Simulation summary

| Formula | Space group | Theory | Result |
|---|---|---|---|
| ZnPb₂TeF₄ | Pmn2₁ | r²SCAN | D_calc 6.94 g/cm³; cohesive energy 3.64 eV/atom |
| titanium zinc antimonide (Ti₂ZnSb₃) | Fmm2 | r²SCAN | D_calc 6.94 g/cm³; ΔE vs. competing phases 225 meV per atom; cohesive energy 3.27 eV/atom; electronic density of states at the Fermi level N(EF) 0.82 per eV per atom |
| rubidium gadolinium scandium oxide (Rb₃GdSc₂O₆) | C2/m | r²SCAN | D_calc 5.31 g/cm³; ΔE vs. competing phases 19 meV per atom; cohesive energy 5.51 eV/atom |
| Ti₂CuAl₃ intermetallic | R3̄m | r²SCAN | D_calc 4.40 g/cm³; ΔE vs. competing phases -6 meV per atom; cohesive energy 4.45 eV/atom; electronic density of states at the Fermi level N(EF) 0.40 per eV per atom |
| CrB₂O₆ | P1̄ | r²SCAN | D_calc 2.26 g/cm³; cohesive energy 5.76 eV/atom |
| ScHfN | Cmmm | r²SCAN | D_calc 8.51 g/cm³; ΔE vs. competing phases 142 meV per atom; cohesive energy 6.38 eV/atom; electronic density of states at the Fermi level N(EF) 0.53 per eV per atom |
| manganese chromium tantalum oxide (Mn₂CrTaO₆) | R32 | r2SCAN+U | D_calc 6.53 g/cm³ |
| ZrIr | Pm-3m | r²SCAN | D_calc 13.18 g/cm³; ΔE vs. competing phases 129 meV per atom; cohesive energy 7.25 eV/atom; electronic density of states at the Fermi level N(EF) 0.86 per eV per atom |
| NdBCSe | Cmce | r2SCAN+rVV10 | D_calc 6.51 g/cm³ |
| TiSi₂O₆ | P1̄ | r²SCAN | D_calc 2.93 g/cm³; ΔE vs. competing phases 27 meV per atom; cohesive energy 6.55 eV/atom |
| nickel thiophosphate | C2/m | r2SCAN+rVV10 | D_calc 3.34 g/cm³; ΔE vs. competing phases -63 meV per atom; cohesive energy 3.95 eV/atom |
| lithium molybdenum fluoride (LiMoF₇) | P2₁3 | r2SCAN+U+rVV10 | D_calc 3.48 g/cm³; ΔE vs. competing phases 34 meV per atom |
| Zr₄Se₃S₅ | R3m | r2SCAN+rVV10 | D_calc 4.32 g/cm³; ΔE vs. competing phases 13 meV per atom; cohesive energy 5.65 eV/atom |
| Pt₄Zn₁₁Al intermetallic | P4/mmm | r²SCAN | D_calc 11.35 g/cm³; ΔE vs. competing phases 16 meV per atom; cohesive energy 3.13 eV/atom; electronic density of states at the Fermi level N(EF) 0.19 per eV per atom |
| nickel silver germanide (Ni₄₅Ag₁₄Ge₁₆) | P3̄ | r²SCAN | D_calc 9.53 g/cm³; ΔE vs. competing phases 41 meV per atom; cohesive energy 4.31 eV/atom; electronic density of states at the Fermi level N(EF) 0.49 per eV per atom |
| Sc₄RbAs₂Te₃ | P6̄m2 | r²SCAN | D_calc 5.04 g/cm³; ΔE vs. competing phases 46 meV per atom; cohesive energy 4.42 eV/atom; electronic density of states at the Fermi level N(EF) 0.34 per eV per atom |